DFT results

HfO₂ in the orthorhombic Pbcn structure with 12.5% Ga and 12.5% Nb substitution on the cation sublattice (0 GPa, Hf₂₄Ga₄Nb₄O₆₄ quasirandom supercell, single configuration) was studied in r²SCAN (remark: not checked against measurements), where its shortest cell edge in the pseudocubic setting equals 4.852 Å, its middle pseudocubic lattice parameter equals 5.150 Å and its longest pseudocubic lattice constant equals 5.701 Å. yttrium and phosphorus co-doped Hf₀.₅Zr₀.₅O₂, antipolar orthorhombic phase (Pbca), at 9.38% and 9.38% of cation sites, respectively (0 GPa, Hf₁₃Zr₁₃Y₃P₃O₆₄ quasirandom supercell, single configuration) was studied in r²SCAN+rVV10 (remark: not checked against measurements), where its shortest cell edge in the pseudocubic setting equals 5.042 Å, its middle pseudocubic lattice parameter equals 5.152 Å and its longest pseudocubic lattice constant equals 5.297 Å. monoclinic (P21/c) Hf0.5Zr0.5O2 with La on 6.25% of the cation sites and compensating vacancies on 1.56% of the O sites (clamped to the polar phase's (001) plane at +2% biaxial strain, in its own lowest orientation, one quasi-random Hf15Zr15La2O63 cell) was studied in GGA-PBEsol (remark: not checked against measurements), where its shortest cell edge in the pseudocubic setting equals 5.161 Å, its middle pseudocubic lattice parameter equals 5.161 Å and its longest pseudocubic lattice constant equals 5.377 Å. Within GGA-PBEsol, the antipolar Pbca phase of ZrO₂ with 3.12% Ce substitution on the cation sublattice (0 GPa, Zr₃₁CeO₆₄ quasirandom supercell, single configuration) is found to have a shortest cell edge in the pseudocubic setting of 5.037 Å, a middle pseudocubic lattice parameter of 5.084 Å and a longest pseudocubic lattice constant of 5.256 Å. Within GGA-PBEsol, barium-doped HfO₂, antipolar orthorhombic phase (Pbca), 3.12% of cation sites doped, 1.56% of oxygen sites vacant as compensation (film constrained in plane to the (001) net of the polar phase, biaxially strained by 0%, own lowest-energy orientation, alloy modeled by one Hf₃₁BaO₆₃ SQS) (remark: not checked against measurements) is found to have a shortest cell edge in the pseudocubic setting of 5.020 Å, a middle pseudocubic lattice parameter of 5.068 Å and a longest pseudocubic lattice constant of 5.249 Å. Within r²SCAN+rVV10, antipolar orthorhombic (Pbca) Hf0.5Zr0.5O2 with Mn on 6.25% of the cation sites and compensating vacancies on 3.12% of the O sites (stress-free, one quasi-random Hf15Zr15Mn2O62 cell) (remark: not checked against measurements) is found to have a shortest cell edge in the pseudocubic setting of 5.003 Å, a middle pseudocubic lattice parameter of 5.089 Å and a longest pseudocubic lattice constant of 5.236 Å. Within HSE, monoclinic (P21/c) ZrO2 with Ga on 12.5% of the cation sites and Nb on 12.5% of the cation sites (stress-free, one quasi-random Zr24Ga4Nb4O64 cell) (remark: not checked against measurements) is found to have a shortest cell edge in the pseudocubic setting of 5.093 Å, a middle pseudocubic lattice parameter of 5.104 Å and a longest pseudocubic lattice constant of 5.333 Å. calcium-doped HfO₂, antipolar orthorhombic phase (Pbca), 3.12% of cation sites doped, 1.56% of oxygen sites vacant as compensation (film constrained in plane to the (001) net of the polar phase, biaxially strained by -2%, own lowest-energy orientation, alloy modeled by one Hf₃₁CaO₆₃ SQS) was studied in r²SCAN+rVV10 (remark: not checked against measurements), where its shortest cell edge in the pseudocubic setting equals 4.921 Å, its middle pseudocubic lattice parameter equals 5.131 Å and its longest pseudocubic lattice constant equals 5.237 Å. Within r²SCAN, Ge-doped antipolar o-ZrO₂ (Pbca) with Ge on 3.12% of cation sites and 3.12% of O sites vacant without charge compensation (0 GPa, Zr₃₁GeO₆₂ quasirandom supercell, single configuration) (remark: not checked against measurements) is found to have a shortest cell edge in the pseudocubic setting of 5.037 Å, a middle pseudocubic lattice parameter of 5.108 Å and a longest pseudocubic lattice constant of 5.274 Å. Within DFT-LDA, polar orthorhombic (Pca21) HfO2 (clamped to the polar phase's (111) plane at +1% biaxial strain, in its own lowest orientation) (remark: not checked against measurements) is found to have a shortest cell edge in the pseudocubic setting of 4.997 Å, a middle pseudocubic lattice parameter of 5.013 Å and a longest pseudocubic lattice constant of 5.206 Å. Within r²SCAN+rVV10, the P21/c phase of Hf₀.₅Zr₀.₅O₂ (film constrained in plane to the (101) net of the polar phase, biaxially strained by -3%, own lowest-energy orientation, alloy modeled by one Hf₁₆Zr₁₆O₆₄ SQS) (remark: not checked against measurements; the monoclinic phase is strongly distorted) is found to have a shortest cell edge in the pseudocubic setting of 4.889 Å, a middle pseudocubic lattice parameter of 5.212 Å and a longest pseudocubic lattice constant of 5.471 Å. tetragonal (P42/nmc) Hf0.5Zr0.5O2 with La on 6.25% of the cation sites, Ga on 6.25% of the cation sites and compensating vacancies on 3.12% of the O sites (stress-free, one quasi-random Hf14Zr14La2Ga2O62 cell) was studied in GGA-PBEsol (remark: not checked against measurements), where its shortest cell edge in the pseudocubic setting equals 5.087 Å, its middle pseudocubic lattice parameter equals 5.124 Å and its longest pseudocubic lattice constant equals 5.150 Å.